Within DFT-LDA, Sn$_2$AuAg$_3$ (space group P-3m1) is found to have a density of states within about 0.2 eV of the Fermi energy of 0.331 states/eV per atom. Nb3Rh (space group Pm-3n) (+1% biaxial strain in the (111) plane) was studied in HSE, where its density of states within about 0.2 eV of the Fermi energy equals 0.392 states/eV per atom, its E(ε) − E(0) equals 3.263 meV per atom and its average of the two in-plane principal stresses (tension taken as positive) equals 3.128 GPa. Within HSE, Ni$_3$RuY$_2$ (space group R-3m) is found to have a density of states within about 0.2 eV of the Fermi energy of 0.632 states/eV per atom, a Hill shear modulus of 37.25 GPa, a VRH Young's modulus of 102.5 GPa, a C11 of 188.9 GPa, a C12 of 112.8 GPa and a C13 of 107.7 GPa. Within rVV10, AlScMg$_2$ (space group P4/mmm) is found to have a density of states within about 0.2 eV of the Fermi energy of 0.568 states/eV per atom and an average electron speed at the Fermi level of 5.292 10⁵ m/s. Within vdW-DF, AuV (space group Pmma) is found to have a density of states within about 0.2 eV of the Fermi energy of 1.185 states/eV per atom, an average electron speed at the Fermi level of 2.442 10⁵ m/s, an intraband plasma frequency ω$_p$ (isotropic average) of 3.876 eV and an orientationally averaged ρλ figure of merit of 9.915 10⁻¹⁶ Ω m². In4GeS3 (space group I4/mmm) (+2% uniaxial strain along [100]) was studied in GGA-PBEsol, where its density of states within about 0.2 eV of the Fermi energy equals 0.253 states/eV per atom, its E(ε) − E(0) equals 2.184 meV per atom and its uniaxial stress (tension positive) equals 1.698 GPa. Within optB86b-vdW, ZnCuPt$_2$ (space group I4/mmm) is found to have a density of states within about 0.2 eV of the Fermi energy of 0.358 states/eV per atom and an average electron speed at the Fermi level of 7.867 10⁵ m/s. Within OFR2, GaAgSrGe$_2$ (space group I-4m2) is found to have a density of states within about 0.2 eV of the Fermi energy of 0.253 states/eV per atom. rock-salt titanium(III) nitride (space group Fm-3m) (-1.2% (111) biaxial strain) was studied in r²SCAN-L, where its density of states within about 0.2 eV of the Fermi energy equals 0.425 states/eV per atom, its average electron speed at the Fermi level equals 6.891 10⁵ m/s, its E(ε) − E(0) equals 5.150 meV per atom and its average of the two in-plane principal stresses (tension taken as positive) equals -7.200 GPa. niobium(IV) sulfide (NbS$_2$) (space group R-3m) was studied in r²SCAN+D3(BJ), where its density of states within about 0.2 eV of the Fermi energy equals 0.612 states/eV per atom and its average electron speed at the Fermi level equals 4.414 10⁵ m/s. L12 Pt$_3$Ni (space group Pm-3m) was studied in r²SCAN+SOC, where its density of states within about 0.2 eV of the Fermi energy equals 1.360 states/eV per atom, its largest atomic spin magnetic moment equals 0.958 μB and its maximum on-site orbital magnetic moment (absolute value) equals 0.074 μB. Ge$_3$Pb$_3$C$_2$ (space group R3m) was studied in r²SCAN+SOC, where its density of states within about 0.2 eV of the Fermi energy equals 0.221 states/eV per atom.